Calculated properties

According to r²SCAN+rVV10, orthorhombic Be4 Cd1 Te5 in Pmn2₁, no. 31 has a mean atomic volume of 24.5 A^3/atom.
At the BEEF-vdW against the same mixture level, cubic Er1 Pt2 in Fd-3m, no. 227 (compare: mixture) shows a ΔE vs. competing-phase mixture (BEEF-vdW) of 88 meV/atom.
At the DFT-HSE06 level, rhombohedral B4 O12 Sn3 in R-3, no. 148 shows a calculated Eg of 3.23 eV.
At the DFT-r2SCAN level, a (112) slab of tetragonal Bi2 Pd2 Sr1 in P4/nmm, no. 129 shows a surface energy σ of 0.61 J/m^2.
According to DFT-r2SCAN, tetragonal Ni1 Rh2 V5 in P-4m2, no. 115 has a maximum local magnetic moment of 0.67 Bohr magnetons, a magnetization of 0.24 T, a magnitude of the spin polarisation P at the Fermi energy of 22 % and an energy of the lowest non-ferromagnetic order relative to the ferromagnetic state of 23.9 meV per magnetic atom.
At the DFT-r2SCAN level, hexagonal HoGaO₃ in P6₃cm, no. 185 shows a density of 7.75 g/cm^3 and an E_hull (compound itself excluded from the hull) of 30 meV/atom.
At the r²SCAN+rVV10 level, monoclinic Cs1 Nb1 S4 Sc2 in P2/c, no. 13 shows a density of 4.34 g/cm^3, an E_hull (compound itself excluded from the hull) of 159 meV/atom, a cohesive energy Ec of 5.26 eV atom⁻¹ and a Fermi-level density of states of 0.45 per eV per atom.
According to DFT-r2SCAN, monoclinic Cu2 S7 Th3 in P2₁/c, no. 14 has a mean atomic volume of 24.1 A^3/atom.